DFT results

r2SCAN gives Sr2Pd5Sb3 in Ibam a zz component of the Sr electric-field-gradient tensor in its principal axis system of -2.31 ×10²¹ V/m², a (Vxx − Vyy)/Vzz at the Sr site of 0.25, a magnitude of e²qQ/h at the Sr site of 17.0 MHz and a highest nuclear quadrupole resonance frequency of strontium of 2.83 MHz.
r2SCAN+rVV10 gives CuVO4 in Imma a bulk elastic modulus of 107 GPa.
r2SCAN+rVV10 gives C7H6ClNO5 in P-1 a zz component of the N electric-field-gradient tensor in its principal axis system of -2.56 ×10²¹ V/m², a (Vxx − Vyy)/Vzz at the N site of 0.07, a magnitude of e²qQ/h at the N site of 1.27 MHz, a highest nuclear quadrupole resonance frequency of nitrogen of 0.970 MHz, a zz component of the Cl electric-field-gradient tensor in its principal axis system of 36.9 ×10²¹ V/m² and a (Vxx − Vyy)/Vzz at the Cl site of 0.16.
r2SCAN gives CaEu(CN2)Br2 in Cm a Eu 5d orbital occupancy per atom of 0.9, an occupied Eu 5d band centre relative to the VBM of -5.76 eV, a Eu 4f orbital occupancy per atom of 7.0, an occupied Eu 4f band centre relative to the VBM of -0.11 eV, a C 2p orbital occupancy per atom of 1.9 and an occupied C 2p band centre relative to the VBM of -7.66 eV.
r2SCAN gives La2Pd7Al12 in P-6 an imaginary part of the dielectric constant due to interband transitions at 0.5 eV of 71, an imaginary part of the dielectric constant due to interband transitions at 0.75 eV of 49, an imaginary part of the dielectric constant due to interband transitions at 1 eV of 40, an imaginary part of the dielectric constant due to interband transitions at 1.25 eV of 26, an imaginary part of the dielectric constant due to interband transitions at 1.5 eV of 22 and an imaginary part of the dielectric constant due to interband transitions at 2 eV of 19.
r2SCAN predicts that Nb4InSnC2 in P-6m2 has a shear elastic modulus of 91.8 GPa, a Young's modulus of elasticity of 233 GPa, a Poisson's ratio of 0.27, a mass density of 8.24 g/cm3, a bulk modulus (K) of 169 GPa and a universal anisotropic index of 0.17.
r2SCAN gives Sr3Au4Zn2Al2 in P-3m1 a Fermi-level DOS including spin-orbit effects of 0.52 per eV per atom.
r2SCAN+U gives Fe3OF5 in Pm an average volume of iron atoms by Bader partitioning of 9.0 Å³, an average volume of oxygen atoms by Bader partitioning of 14.1 Å³ and an average volume of fluorine atoms by Bader partitioning of 13.0 Å³.
r2SCAN predicts that V6Mn5Ge in Immm has a saturation magnetisation μ_0M_s of 0.034 T and a spin polarisation P(EF) of 31 %.
r2SCAN gives La2YSn7 in Cmmm a Fermi-level DOS including spin-orbit effects of 0.37 per eV per atom.
r2SCAN predicts that BaNiHfS3 in P21/m has a formation energy of -1.70 eV atom⁻¹.
r2SCAN predicts that Pd14BiSb in P4/mmm has a formation energy of -0.17 eV atom⁻¹.
r2SCAN+rVV10 predicts that AgVP2Se6 in P1 has a spin splitting between the valence band edges of 0.14 eV and a spin splitting between the conduction band edges of 1.01 eV.
r2SCAN predicts that YZr9O20 in P1 has a zz component of the Y electric-field-gradient tensor in its principal axis system of 3.40 ×10²¹ V/m² and a (Vxx − Vyy)/Vzz at the Y site of 0.78.
r2SCAN gives Y3Rh2Al9 in Immm a ρλ figure of merit along the worst transport axis of 32.2 ×10⁻¹⁶ Ω m².
HSE06 gives FrCe(SO4)2 in P-3 a calculated VBM–CBM gap of 4.92 eV.
r2SCAN predicts that La12Ni6Sb in Im-3 has a 450 nm reflectance of 50 %, a 550 nm reflectance of 53 %, a 633 nm reflectance of 54 % and a 650 nm reflectance of 55 %.
r2SCAN+rVV10 predicts that Ba2AsTe5 in Cm has an ωp of 3.46 eV, a vF,rms of 7.69 ×10⁵ m/s, a bulk resistivity × electron mean free path of 35.3 ×10⁻¹⁶ Ω m², a ħω_p,min of 1.10 eV, a highest plasma frequency ωp in any direction of 5.23 eV and a ρλ product along the best axis of 18.1 ×10⁻¹⁶ Ω m².
r2SCAN predicts that CaPd9Sn2 in P4/mmm has a 450 nm reflectance of 60 %, a 550 nm reflectance of 61 %, a 633 nm reflectance of 64 % and a 650 nm reflectance of 64 %.
HSE06 gives NpO2I in P21/m a calculated smallest direct gap of 1.29 eV.
HSE06 predicts that TiV3(PO4)6 in R3 has a largest sphere-integrated V moment magnitude of 0.80 μ_B.
r2SCAN gives RbTlGeO2S in P-1 an energy above the convex hull of 80 meV/atom, a cohesive energy of the solid of 3.90 eV atom⁻¹, a mass density of 5.10 g/cm3 and a DFT+SOC formation energy of -1.314 eV atom⁻¹.
r2SCAN predicts that Sc2ZrTiN4 in P2/m has a formation energy of -2.06 eV atom⁻¹.
r2SCAN gives TiPt12Ga3 in P4/mmm a 450 nm reflectance of 64 %, a 550 nm reflectance of 64 %, a 633 nm reflectance of 60 % and a 650 nm reflectance of 60 %.